First-principles data

Formula  System  Theory  Remark  ΔG at 25 °C from the lower to the upper of the two points defining the ωB97M-V barrier [kJ/mol]
aqueous reaction of water with the SiGe model cluster SiH2(GeH3)-OH that breaks the Si–O bond  3 further explicit waters, in pure water, associative path  B3LYP-D4/C-PCM  this method missed its lab check  98.7
the aqueous cleavage of the Si-N bond of Si(OH)3-NHSiH3 (a cluster model of silicon nitride) by acid hydrolysis with H3O⁺  no further explicit waters, etchant at 1 mol/L, associative path  B3LYP-D4/C-PCM  this method missed its lab check; with so few waters the barrier may be far off; ωB97M-V's Si-N barriers are far below those from measured etch rates  67.6
aqueous reaction of water with the HfO2 model cluster Hf(OH)3-OHf(OH)3 that breaks the Hf–O bond  no further explicit waters, etchant at 1 mol/L, hydrolysis  B3LYP-D4/C-PCM  this method missed its lab check; the metal has fewer neighbors than in many solids, so may react far more easily than its film; the metal may hold too few waters; ωB97M-V's barriers on metals are below measured ones; forms with a further bridge, which can be much lower, were left out  48.0
solution-phase Si–Cl scission by H3PO4 (halogen-etched silicon model cluster Si(SiH3)3–Cl, water as solvent)  3 further explicit waters, etchant at 1 mol/L, associative path  B3LYP-D4/C-PCM  this method missed its lab check; rough, as its top isn't a saddle  58.8
Zr–O bond cleavage by HCl in the zirconium silicate cluster model Zr(OSiH3)2(OH)-OSiH3 in aqueous solution  3 further explicit waters, etchant at 1 mol/L, its parts already together, a path on which the metal first binds the new group  B3LYP-D4/C-PCM  this method missed its lab check; B3LYP-D4 and ωB97M-V disagree, so the saddle may be misplaced; the metal has fewer neighbors than in many solids, so may react far more easily than its film; the metal may hold too few waters; ωB97M-V's barriers on metals are below measured ones; forms with a further bridge, which can be much lower, were left out  85.2
Si–C bond-breaking reaction of SiF3-CH2CH2SiH3 (a cluster modeling SiC or SiCO) with F⁻ in water  3 further explicit waters, etchant at 1 mol/L, associative path  B3LYP-D4/C-PCM  this method missed its lab check  136.4
aqueous-phase H2O2 oxidation of the Si(SiH3)F2-SiH3 cluster model of Si at its Si-Si bond  4 further explicit waters, etchant at 1 mol/L, multistep oxidation  B3LYP-D4/C-PCM  this method missed its lab check  49.4
wet-etch reaction in which aqueous OH⁻ breaks the Si-Si bond of silicon modeled as a Si(SiH3)2(OH)-SiH3 cluster  2 further explicit waters, etchant at 1 mol/L, associative path  B3LYP-D4/C-PCM  this method missed its lab check  70.1
aqueous-phase rupture of the Si–O linkage by the OH⁻ ion in a silylated oxide or low-permittivity film modeled as the cluster SiH(CH3)2-OSiH3  3 further explicit waters, etchant at 1 mol/L, associative path  B3LYP-D4/C-PCM  this method missed its lab check  64.8
the aqueous cleavage of the Nb-N bond of NbO(OH)2-NHNbO(OH)2 (a cluster model of the oxidised surface of a nitride of Nb) by HF2⁻  3 further explicit waters, etchant at 1 mol/L, a path on which the metal first binds the new group  B3LYP-D4/C-PCM  this method missed its lab check; the vibrations don't confirm a saddle; the metal has fewer neighbors than in many solids, so may react far more easily than its film; the metal may hold too few waters; ωB97M-V's barriers on metals are below measured ones; forms with a further bridge, which can be much lower, were left out  24.1
the aqueous cleavage of the Ga-O bond of Ga(OH)F(H2O)-OGa(OH)2(H2O) (a cluster model of Ga2O3) by HF with H3O⁺  3 further explicit waters, etchant at 1 mol/L, its parts already together, a path on which the metal first binds the new group  B3LYP-D4/C-PCM  this method missed its lab check; the metal has fewer neighbors than in many solids, so may react far more easily than its film; the metal may hold too few waters; ωB97M-V's barriers on metals are below measured ones; forms with a further bridge, which can be much lower, were left out  26.8
Sn-O cleavage reaction in the wet etch of Sn silicate by aqueous HF2⁻ (model cluster SnF3-OSi(OH)3)  3 further explicit waters, etchant at 1 mol/L, a path on which the metal first binds the new group  B3LYP-D4/C-PCM  this method missed its lab check; the metal has fewer neighbors than in many solids, so may react far more easily than its film; the metal may hold too few waters; ωB97M-V's barriers on metals are below measured ones; forms with a further bridge, which can be much lower, were left out  51.8
the aqueous cleavage of the Si-Ge bond of Si(GeH3)(OH)2-GeH3 (a cluster model of SiGe) by HF  4 further explicit waters, etchant at 1 mol/L, associative path  B3LYP-D4/C-PCM  this method missed its lab check; ωB97M-V's barriers for Ge and SiGe are far above those from measured etch rates  62.5
HF-mediated Ta–O bond scission in the Ta2O5 model cluster TaO(OH)2-OTaO(OH)2 in water  6 further explicit waters, etchant at 1 mol/L, a path on which the metal first binds the new group  B3LYP-D4/C-PCM  this method missed its lab check; the metal has fewer neighbors than in many solids, so may react far more easily than its film; the metal may hold too few waters; ωB97M-V's barriers on metals are below measured ones; forms with a further bridge, which can be much lower, were left out  54.4